Computed values

Ba6Te2Se3S (C2/m), (11-2) surface, ending in Ba6Te2Se3S over Ba6Te2Se3S by r2SCAN+rVV10 -> surface energy 0.40 J/m²
pyrite-type RuO$_{2}$(110) slab, outermost layer O, subsurface Ru$_{2}$O$_{2}$ by r2SCAN -> mean in-plane tensile surface stress -0.3 N/m